Calculated properties

* gas-phase dissociative ionization e⁻ + AlCl(NMe2)2 → Al(NMe2)2⁺ + Cl + 2 e⁻: r2SCAN-D4//ωB97X-D3(BJ) (remark: not checked against measurements) thermochemical threshold energy at 0 K 11.56 eV